Simulation summary

r²SCAN+rVV10 gives AgLa3Se7Sn in P63 a √⟨u_c²⟩ of Ag at 298 K of 0.185 angstrom, a 298 K rms displacement ⟨u_⊥c²⟩^(1/2) of silver atoms of 0.104 angstrom, a √⟨u_c²⟩ of La at 298 K of 0.099 angstrom, a 298 K rms displacement ⟨u_⊥c²⟩^(1/2) of lanthanum atoms of 0.094 angstrom, a √⟨u_c²⟩ of Sn at 298 K of 0.083 angstrom and a 298 K rms displacement ⟨u_⊥c²⟩^(1/2) of tin atoms of 0.106 angstrom. r²SCAN predicts that Ba2O4Pa in Pbam has a Ba a-axis RMS displacement at 298 K of 0.081 angstrom, a r.m.s. amplitude of vibration of barium parallel to the b axis at 298 K of 0.091 angstrom, a √⟨u_c²⟩ of Ba at 298 K of 0.081 angstrom, a Pa a-axis RMS displacement at 298 K of 0.082 angstrom, a r.m.s. amplitude of vibration of protactinium parallel to the b axis at 298 K of 0.071 angstrom and a √⟨u_c²⟩ of Pa at 298 K of 0.055 angstrom. r²SCAN+U predicts that NiSnSbO6 in C2/c has a Sb a-axis RMS displacement at 298 K of 0.058 angstrom, a r.m.s. amplitude of vibration of antimony parallel to the b axis at 298 K of 0.057 angstrom, a √⟨u_c²⟩ of Sb at 298 K of 0.069 angstrom, an O a-axis RMS displacement at 298 K of 0.079 angstrom, a r.m.s. amplitude of vibration of oxygen parallel to the b axis at 298 K of 0.075 angstrom and a √⟨u_c²⟩ of O at 298 K of 0.083 angstrom. r²SCAN+rVV10 predicts that Ba4Fe2S4I5 in I4/m has a √⟨u_c²⟩ of I at 298 K of 0.147 angstrom and a 298 K rms displacement ⟨u_⊥c²⟩^(1/2) of iodine atoms of 0.130 angstrom. r²SCAN gives GaO6Tb3 in Cmc21 an O a-axis RMS displacement at 298 K of 0.079 angstrom, a r.m.s. amplitude of vibration of oxygen parallel to the b axis at 298 K of 0.076 angstrom and a √⟨u_c²⟩ of O at 298 K of 0.074 angstrom. r²SCAN predicts that bilayer calcium ruthenate in Cmc21 has a Ca a-axis RMS displacement at 298 K of 0.077 angstrom, a r.m.s. amplitude of vibration of calcium parallel to the b axis at 298 K of 0.089 angstrom, a √⟨u_c²⟩ of Ca at 298 K of 0.085 angstrom, a Ru a-axis RMS displacement at 298 K of 0.057 angstrom, a r.m.s. amplitude of vibration of ruthenium parallel to the b axis at 298 K of 0.055 angstrom and a √⟨u_c²⟩ of Ru at 298 K of 0.053 angstrom. r²SCAN gives BFMg2O3 in Pnma a Mg a-axis RMS displacement at 298 K of 0.070 angstrom, a r.m.s. amplitude of vibration of magnesium parallel to the b axis at 298 K of 0.073 angstrom, a √⟨u_c²⟩ of Mg at 298 K of 0.082 angstrom, a B a-axis RMS displacement at 298 K of 0.066 angstrom, a r.m.s. amplitude of vibration of boron parallel to the b axis at 298 K of 0.071 angstrom and a √⟨u_c²⟩ of B at 298 K of 0.066 angstrom. r²SCAN+rVV10 predicts that AsCuO4 in C2/m has a Cu a-axis RMS displacement at 298 K of 0.100 angstrom, a r.m.s. amplitude of vibration of copper parallel to the b axis at 298 K of 0.056 angstrom, a √⟨u_c²⟩ of Cu at 298 K of 0.057 angstrom, an As a-axis RMS displacement at 298 K of 0.079 angstrom, a r.m.s. amplitude of vibration of arsenic parallel to the b axis at 298 K of 0.050 angstrom and a √⟨u_c²⟩ of As at 298 K of 0.060 angstrom. r²SCAN gives AlMgO5P in P21/c a Mg a-axis RMS displacement at 298 K of 0.087 angstrom, a r.m.s. amplitude of vibration of magnesium parallel to the b axis at 298 K of 0.075 angstrom, a √⟨u_c²⟩ of Mg at 298 K of 0.081 angstrom, an Al a-axis RMS displacement at 298 K of 0.071 angstrom, a r.m.s. amplitude of vibration of aluminum parallel to the b axis at 298 K of 0.069 angstrom and a √⟨u_c²⟩ of Al at 298 K of 0.071 angstrom. r²SCAN+rVV10 predicts that Al2MgSe2Te2 in P1 has a Te a-axis RMS displacement at 298 K of 0.116 angstrom, a r.m.s. amplitude of vibration of tellurium parallel to the b axis at 298 K of 0.111 angstrom, a √⟨u_c²⟩ of Te at 298 K of 0.118 angstrom, a Se a-axis RMS displacement at 298 K of 0.112 angstrom, a r.m.s. amplitude of vibration of selenium parallel to the b axis at 298 K of 0.115 angstrom and a √⟨u_c²⟩ of Se at 298 K of 0.107 angstrom. r²SCAN predicts that Mg2SSe in R-3m has a √⟨u_c²⟩ of Mg at 298 K of 0.099 angstrom, a 298 K rms displacement ⟨u_⊥c²⟩^(1/2) of magnesium atoms of 0.100 angstrom, a √⟨u_c²⟩ of Se at 298 K of 0.084 angstrom, a 298 K rms displacement ⟨u_⊥c²⟩^(1/2) of selenium atoms of 0.083 angstrom, a √⟨u_c²⟩ of S at 298 K of 0.084 angstrom and a 298 K rms displacement ⟨u_⊥c²⟩^(1/2) of sulfur atoms of 0.085 angstrom. r²SCAN+rVV10 gives Bi2CaMgSr in Cmc21 a Sr a-axis RMS displacement at 298 K of 0.115 angstrom, a r.m.s. amplitude of vibration of strontium parallel to the b axis at 298 K of 0.105 angstrom, a √⟨u_c²⟩ of Sr at 298 K of 0.159 angstrom, a Ca a-axis RMS displacement at 298 K of 0.108 angstrom, a r.m.s. amplitude of vibration of calcium parallel to the b axis at 298 K of 0.128 angstrom and a √⟨u_c²⟩ of Ca at 298 K of 0.102 angstrom. r²SCAN predicts that β-lithium sulfate has an O a-axis RMS displacement at 298 K of 0.121 angstrom, a r.m.s. amplitude of vibration of oxygen parallel to the b axis at 298 K of 0.122 angstrom and a √⟨u_c²⟩ of O at 298 K of 0.124 angstrom. r²SCAN predicts that K2SiO2(NH2)2 in P21/c has a K a-axis RMS displacement at 298 K of 0.147 angstrom, a r.m.s. amplitude of vibration of potassium parallel to the b axis at 298 K of 0.133 angstrom, a √⟨u_c²⟩ of K at 298 K of 0.125 angstrom, a Si a-axis RMS displacement at 298 K of 0.111 angstrom, a r.m.s. amplitude of vibration of silicon parallel to the b axis at 298 K of 0.100 angstrom and a √⟨u_c²⟩ of Si at 298 K of 0.098 angstrom. r²SCAN gives Cu3F7Na in C2/c a Na a-axis RMS displacement at 298 K of 0.128 angstrom, a r.m.s. amplitude of vibration of sodium parallel to the b axis at 298 K of 0.171 angstrom, a √⟨u_c²⟩ of Na at 298 K of 0.121 angstrom, a Cu a-axis RMS displacement at 298 K of 0.091 angstrom, a r.m.s. amplitude of vibration of copper parallel to the b axis at 298 K of 0.099 angstrom and a √⟨u_c²⟩ of Cu at 298 K of 0.085 angstrom. r²SCAN predicts that BaB2S4 in Cc has a S a-axis RMS displacement at 298 K of 0.127 angstrom, a r.m.s. amplitude of vibration of sulfur parallel to the b axis at 298 K of 0.127 angstrom and a √⟨u_c²⟩ of S at 298 K of 0.105 angstrom. r²SCAN+rVV10 gives GaC4N2H4Cl3 in C2/c a Ga a-axis RMS displacement at 298 K of 0.142 angstrom, a r.m.s. amplitude of vibration of gallium parallel to the b axis at 298 K of 0.146 angstrom, a √⟨u_c²⟩ of Ga at 298 K of 0.143 angstrom, a C a-axis RMS displacement at 298 K of 0.177 angstrom, a r.m.s. amplitude of vibration of carbon parallel to the b axis at 298 K of 0.177 angstrom and a √⟨u_c²⟩ of C at 298 K of 0.162 angstrom. r²SCAN gives F5O2Pb2V in P-1 an O a-axis RMS displacement at 298 K of 0.135 angstrom, a r.m.s. amplitude of vibration of oxygen parallel to the b axis at 298 K of 0.142 angstrom, a √⟨u_c²⟩ of O at 298 K of 0.143 angstrom, a F a-axis RMS displacement at 298 K of 0.144 angstrom, a r.m.s. amplitude of vibration of fluorine parallel to the b axis at 298 K of 0.129 angstrom and a √⟨u_c²⟩ of F at 298 K of 0.128 angstrom. r²SCAN predicts that Ag2BaF2Se2Sr in P4mm has a √⟨u_c²⟩ of Se at 298 K of 0.109 angstrom, a 298 K rms displacement ⟨u_⊥c²⟩^(1/2) of selenium atoms of 0.102 angstrom, a √⟨u_c²⟩ of F at 298 K of 0.115 angstrom and a 298 K rms displacement ⟨u_⊥c²⟩^(1/2) of fluorine atoms of 0.107 angstrom. r²SCAN+U predicts that Zn2GaV3O8 in R-3 has a √⟨u_c²⟩ of Zn at 298 K of 0.073 angstrom, a 298 K rms displacement ⟨u_⊥c²⟩^(1/2) of zinc atoms of 0.070 angstrom, a √⟨u_c²⟩ of Ga at 298 K of 0.056 angstrom, a 298 K rms displacement ⟨u_⊥c²⟩^(1/2) of gallium atoms of 0.065 angstrom, a √⟨u_c²⟩ of V at 298 K of 0.061 angstrom and a 298 K rms displacement ⟨u_⊥c²⟩^(1/2) of vanadium atoms of 0.060 angstrom. r²SCAN gives Al4GeO8 in C2/m an Al a-axis RMS displacement at 298 K of 0.059 angstrom, a r.m.s. amplitude of vibration of aluminum parallel to the b axis at 298 K of 0.054 angstrom, a √⟨u_c²⟩ of Al at 298 K of 0.058 angstrom, a Ge a-axis RMS displacement at 298 K of 0.062 angstrom, a r.m.s. amplitude of vibration of germanium parallel to the b axis at 298 K of 0.049 angstrom and a √⟨u_c²⟩ of Ge at 298 K of 0.053 angstrom. r²SCAN predicts that Ho2Te4O11 in C2/c has a Ho a-axis RMS displacement at 298 K of 0.069 angstrom, a r.m.s. amplitude of vibration of holmium parallel to the b axis at 298 K of 0.074 angstrom, a √⟨u_c²⟩ of Ho at 298 K of 0.081 angstrom, a Te a-axis RMS displacement at 298 K of 0.080 angstrom, a r.m.s. amplitude of vibration of tellurium parallel to the b axis at 298 K of 0.080 angstrom and a √⟨u_c²⟩ of Te at 298 K of 0.079 angstrom. r²SCAN+U gives AlCrIn2O6 in R3 a √⟨u_c²⟩ of In at 298 K of 0.067 angstrom, a 298 K rms displacement ⟨u_⊥c²⟩^(1/2) of indium atoms of 0.057 angstrom, a √⟨u_c²⟩ of Al at 298 K of 0.063 angstrom, a 298 K rms displacement ⟨u_⊥c²⟩^(1/2) of aluminum atoms of 0.059 angstrom, a √⟨u_c²⟩ of Cr at 298 K of 0.056 angstrom and a 298 K rms displacement ⟨u_⊥c²⟩^(1/2) of chromium atoms of 0.052 angstrom. r²SCAN gives HgS2Zn in Pna21 a Hg a-axis RMS displacement at 298 K of 0.157 angstrom, a r.m.s. amplitude of vibration of mercury parallel to the b axis at 298 K of 0.153 angstrom, a √⟨u_c²⟩ of Hg at 298 K of 0.155 angstrom, a Zn a-axis RMS displacement at 298 K of 0.117 angstrom, a r.m.s. amplitude of vibration of zinc parallel to the b axis at 298 K of 0.116 angstrom and a √⟨u_c²⟩ of Zn at 298 K of 0.118 angstrom.